Calculated properties

## ordered K₀.₅Li₀.₅TaO₃ (R3, No. 146), uniaxial ε_[0001] = +3%, ε_⊥ = 0
HSE06@PBE results
computed band gap: 4.51 eV

## Al2NP (R3m), +1.2% biaxial strain in the (0001) plane
DFT (PBEsol) results
lattice parameter a: 3.487 Å
unit cell dimension c: 17.33 Å
mass per unit volume: 2.702 g/cm^3
mean NN distance: 2.034 Å
minimum first-shell distance around P: 2.259 Å
longest center-to-vertex distance in the P coordination polyhedron: 2.343 Å

## InGa2AlAs4 (R3m), -3% uniaxial strain along [0001]
DFT (PBE) results
average transverse strain: 0.657 %

## Pd5IrGeSi2 (Amm2)
DFT (PBE) results
V/N: 14.9 Å^3/atom